First-principles data

LAK run on SnGe in F222 finished: calculated VBM–CBM gap = 0.0 eV